Calculated properties

Q: What does EAM (force field) give for Ti2WMoCo8 in P3m1?
A: The bulk modulus is 174 GPa.